First-principles data

[r2SCAN meta-GGA] monoclinic InGaAl4As6 (indium gallium aluminum arsenide) in Cm, No. 8, neutral As vacancy (V_As) (site 6 of 6), 36-atom supercell, elemental reference states: ΔE_f = 3.5 eV
[r2SCAN meta-GGA] monoclinic LiYbW2O8 (lithium ytterbium tungsten oxide) in P2/c, No. 13, neutral W vacancy (V_W), 48-atom supercell, elemental reference states (remark: doubtful: it includes the strain energy of another functional's geometry): ΔE_f = 13.9 eV
[vdW-DF] orthorhombic TaRuP (tantalum ruthenium phosphide) in Pnma, No. 62, neutral Ru-on-Ta antisite (Ru_Ta), 24-atom supercell, elemental reference states (remark: doubtful: it includes the strain energy of another functional's geometry): ΔE_f = 0.9 eV
[PET-OMAD-S (machine-learned potential)] tetragonal TiNbMoGa intermetallic in P4mm, No. 99, neutral Nb-on-Ti antisite (Nb_Ti), 32-atom supercell, elemental reference states: ΔE_f = 0.5 eV
[r2SCAN meta-GGA] SnGe in R3m, neutral Ge interstitial, 32-atom cell, Sn-rich: ΔE_f = 2.8 eV
[HSE06 hybrid DFT] tetragonal Sr2Mg4InGe3 (strontium magnesium indium germanide) in P-4m2, No. 115, neutral Mg-on-Ge antisite (Mg_Ge) (4-fold site), 30-atom supercell, elemental reference states (remark: doubtful: it includes the strain energy of another functional's geometry): ΔE_f = 0.5 eV
[HSE06 hybrid DFT] orthorhombic Cs2Ga3 intermetallic in Fmmm, No. 69, neutral Cs vacancy (V_Cs) (18-fold site), 30-atom supercell, Cs-rich conditions (remark: doubtful: it includes the strain energy of another functional's geometry): ΔE_f = 0.3 eV
[GGA-PBEsol] trigonal Y3AgIn5 intermetallic in P31m, No. 157, neutral H interstitial defect (H_i), 27-atom supercell, elemental reference states: ΔE_f = -0.2 eV
[GGA-PBEsol] triclinic BGa4InP6 in P1, No. 1, neutral P vacancy (V_P) (site 6 of 6), 24-atom supercell, elemental reference states: ΔE_f = 1.3 eV
[MACE-MPA-0 (machine-learned potential)] tetragonal TlCuSe (thallium copper selenide) in P4/nmm, No. 129, neutral Tl vacancy (V_Tl), 24-atom supercell, elemental reference states (remark: doubtful: it includes the strain energy of another functional's geometry): ΔE_f = 0.2 eV
[DFT-LDA] hexagonal NbMo3Se8 (niobium molybdenum selenide) in P-6m2, No. 187, neutral Mo vacancy (V_Mo) (site 1 of 2), 36-atom supercell, elemental reference states (remark: doubtful: it includes the strain energy of another functional's geometry): ΔE_f = 5.6 eV
[PET-OMat-S (machine-learned potential)] monoclinic HfMoSb4 (hafnium molybdenum antimonide) in Cm, No. 8, neutral Mo-on-Hf antisite (Mo_Hf), 48-atom supercell, elemental reference states: ΔE_f = 1.2 eV
[r²SCAN+SOC] hexagonal Ti3Ir2Ge3 (titanium iridium germanide) in P-62m, No. 189, neutral Ge vacancy (V_Ge), 24-atom supercell, elemental reference states (remark: doubtful: it includes the strain energy of another functional's geometry): ΔE_f = 2.2 eV
[GGA-PBEsol] monoclinic La2YLuO6 (lanthanum yttrium lutetium oxide) in P21/c, No. 14, neutral O vacancy (V_O) (site 3 of 3), 40-atom supercell, elemental reference states: ΔE_f = 6.6 eV
[GGA-PBEsol] In4Ga3P2As5 in R3m, neutral As vacancy (site 4 of 5), 42-atom cell, from the pure elements: ΔE_f = 2.0 eV
[GGA-PBEsol] orthorhombic CaPbHf2O6 (calcium lead hafnium oxide) in Imm2, No. 44, neutral O vacancy (V_O) (site 1 of 3), 40-atom supercell, elemental reference states: ΔE_f = 6.0 eV